DFT results

| compound | space group | functional | bulk modulus K [GPa] |
|---|---|---|---|
| CaRu2GeAs | #107 | DFT (PBEsol) | 120 |